DFT results

| crystal | symmetry | case | method | remark | result | lab value |
|---|---|---|---|---|---|---|
| SrCo2GeP(100) | No. 107 | 5.7 Å thick film | DFT-HSE06 | doubtful: it includes the strain energy of another functional's geometry | surface energy γ 1.46 J m-2 | - |
| Nb2S | C2/m | Se substituting for S (site 1 of 2), 1 in 12 | DFT-r2SCAN | - | a-axis lattice constant 13.77 Å; length of lattice vector b 3.374 Å; unit cell dimension c 9.189 Å; average distance from the dopant site to its 6 nearest neighbors 2.675 Å; lattice volume change on a per-atom basis 0.652 % | - |
| chromium manganese selenide CrMnSe4 | No. 10 | sheet, 1 ML | rVV10 | - | theoretical band-gap energy 0.00 eV | - |
| CaMgSb2 | Pmmn | (100) surface, 4.4 Å film | r2SCAN+D3(BJ) | - | ionization potential (IP) 4.43 eV | - |
| Ti6V6MnCu2 intermetallic | No. 69 | - | r2SCAN+rVV10 | doubtful: it includes the strain energy of another functional's geometry | E_f -0.04 eV/atom | - |
| Sc5ZrN6 | C2/m | (010) surface, 9.5 Å film | DFT-HSE06 | - | theoretical band-gap energy 0.00 eV | - |
| CoPt3 intermetallic | No. 47 | (110) face, 6.6 Å thick film | DFT (LDA) | - | DOS within ~0.2 eV of E_F 1.586 states/eV per atom; largest local magnetic moment (spin contribution) 2.000 Bohr magnetons | - |
| BiTeO4 | No. 5 | - | DFT-PBEsol | - | a-axis lattice constant 12.78 Å; length of lattice vector b 5.608 Å; unit cell dimension c 10.27 Å; angle β between the conventional lattice vectors a and c 115.2 ° | - |
| LiNbO3-type zinc metastannate | R3c | Re at the Sn position, on 1 of 8 sublattice sites | HSE12s | doubtful | theoretical width of the largest electronic gap close to E_F 1.809 eV | undoped ZnSnO3 (R3c): band gap 3.4 eV |
| ordered CdS0.4Se0.6 | No. 160 | - | DFT-HSE06 | - | cell volume per atom 27.5 Å^3/atom | - |
| Ca2Ir3ZnGa4 intermetallic | No. 115 | - | DFT-HSE06 | - | DOS within ~0.4 eV of E_F 0.372 states/eV per atom | - |
| Mg2La intermetallic | No. 194 | Va(Mg) (q = 0) (site 1 of 2), 36-atom supercell | DFT (LDA) | - | DOS within ~0.4 eV of E_F 1.074 states/eV per atom | - |
| YCu3Al2 intermetallic | No. 63 | La(Y), site fraction 1/4 | r2SCAN+SOC | - | DOS within ~0.4 eV of E_F 0.391 states/eV per atom | - |
| Pt2ZnGe2 | - | (11-20) film, about 9 Å thick (on the ordered crystal's own axes), with Ag for the outermost Pt | DFT-r2SCAN | - | theoretical band-gap energy 0.00 eV | - |
| BaZnGa intermetallic | No. 194 | - | PET-OMat-S (machine-learned potential) | - | bulk modulus 32 GPa | - |
| NbMoNi2Al4 | P-4m2 | - | OFR2 | - | DOS within ~0.4 eV of E_F 0.851 states/eV per atom | - |